Calculated properties

short-circuited TiC(111)/Al0.67Sc0.33N(0001)/TiC(111) capacitor with a wurtzite film and C-terminated electrodes, 8 cation planes thick, ordered alloy with zigzag chains of the rarer cation, rock-salt TiC strained to fit the film, single domain, at the interface that the polarization points toward / r2SCAN+rVV10 (remark: not checked against measurements; the electrode is strained by up to 7.1%; an electrode reconstructed; an interface reacted) / areal density of Al(film)–Ti(electrode) contacts 3.6 per nm² / shortest Al(film)–Ti(electrode) distance 3.37 angstrom / average Al(film)–Ti(electrode) contact distance 3.37 angstrom / areal density of Sc(film)–Ti(electrode) contacts 3.6 per nm² / shortest Sc(film)–Ti(electrode) distance 3.65 angstrom / average Sc(film)–Ti(electrode) contact distance 3.65 angstrom